First-principles data

monolayer Ga₂S₃ in the α-In₂Se₃ structure, at -4% biaxial strain, in a form with sixfold metals and the middle anion centred (AbCaB), on the polar form's lattice / HSE06 on r2SCAN+rVV10 geometries (remark: not checked against measurements) / energy relative to the polar phase: 293.04 meV per 5-atom cell
monolayer In₂Se₃ with the α-In₂Se₃-type structure, at -4% biaxial strain, in a form with sixfold metals and the middle anion moved towards a lower metal, on the polar form's lattice / r2SCAN (remark: not checked against measurements) / energy relative to the polar phase: -45.50 meV per 5-atom cell
monolayer Ga₂Se₃ in the α-In₂Se₃ structure, at -4% biaxial strain, in a form with sixfold metals and the middle anion moved along a lattice vector, on the polar form's lattice / PBEsol (remark: not checked against measurements; the gap closes away from the polar form, so it's sensitive to the k-mesh) / energy relative to the polar phase: 43.41 meV per 5-atom cell
an α-In2Se3-type monolayer of In2S3, at +1% biaxial strain, in a form with sixfold metals and the middle anion centred (AbCaB), on the polar form's lattice / PBEsol (remark: not checked against measurements) / energy relative to the polar phase: 55.75 meV per 5-atom cell